Ir(CH2CHCH2) adsorbate on the Al/Ir-terminated IrAl(110) facet | rev-vdW-DF2 | d_min(Ir–Al), adsorbate Ir to surface Al: 2.44 Å | shortest bond from adsorbate Ir to surface Ir: 2.53 Å | longest Ir-C bond length in the adsorbate: 2.19 Å | intra-adsorbate C–H bond length: 1.09 Å | intramolecular C–C bond length of the adsorbed species: 1.43 Å